Crystal	System	Theory	Remark	Stable charge from the valence band maximum to the conduction band minimum of Si0.5Ge0.5 [e]
Si_2Ge≡Ge• dangling bond with added F, near the SiO2/relaxed Si0.5Ge0.5(001) interface	1.4 Å into the Si0.5Ge0.5 from interface 1	HISS	one site in one model; shallow levels aren't counted; a lower structure may be missing	0.00
P on Si's site with added H near the interface of pseudomorphic Si0.5Ge0.5 on Si(001)	3.4 Å into the Si from interface 1	r2SCAN	one site in one model; shallow levels aren't counted; the passivant doesn't stay bonded at the defect; its depth differs with its charge	0.00